DFT results

Formula, Space group, Case, Method, Remark, Result
tetragonal YCuBC (100), "P4/nmm, #129", 8.9 Å film, r2SCAN+rVV10, -, N(E) within ~0.2 eV of E_F 0.343 states/eV per atom
SrPdAgSi2, I-4m2, "(100) surface, 8.7 Å film", PBEsol, -, N(E) within ~0.2 eV of E_F 0.553 states/eV per atom
orthorhombic La2GaAl5 (010), "Amm2, #38", 16.5 Å film, N12, doubtful, N(E) within ~0.2 eV of E_F 0.518 states/eV per atom
tetragonal ScHfZn2, "P4/mmm, #123", -, r²SCAN, -, N(E) within ~0.2 eV of E_F 0.702 states/eV per atom; average v_F 3.149 10⁵ m/s
monoclinic IrTe5 (010), "C2/m, #12", 10.2 Å film, r2SCAN+SOC, -, N(E) within ~0.2 eV of E_F 0.510 states/eV per atom
cubic TiTaMoIr, "F-43m, #216", -, HSE06, -, N(E) within ~0.2 eV of E_F 0.172 states/eV per atom; average v_F 4.626 10⁵ m/s
tetragonal SrRuP (100), "P4/nmm, #129", 10.0 Å film, HSE06, -, N(E) within ~0.2 eV of E_F 0.521 states/eV per atom
tetragonal Ni4ZnAl3 (110), "P4/mmm, #123", 10.1 Å film, AM05, -, N(E) within ~0.2 eV of E_F 0.565 states/eV per atom
tetragonal TiNbMoZn (110), "P4mm, #99", 4.6 Å film, LDA, -, N(E) within ~0.2 eV of E_F 1.095 states/eV per atom
cubic Cr2Al3 (110), "P4132, #213", 9.1 Å film, PBEsol, -, N(E) within ~0.2 eV of E_F 0.852 states/eV per atom
tetragonal FeRh2Co (100), "I-4m2, #119", 7.3 Å film, HSE06, -, N(E) within ~0.2 eV of E_F 0.440 states/eV per atom; spin polarisation of the electronic states near the Fermi level -49.58 %; maximum atom-resolved spin moment 3.541 Bohr magnetons
orthorhombic EuFeO3 (100), "Pnma, #62", 8.0 Å film, PBEsol, not the ground state, N(E) within ~0.2 eV of E_F 1.566 states/eV per atom; spin polarisation of the electronic states near the Fermi level 66.44 %; maximum atom-resolved spin moment 6.337 Bohr magnetons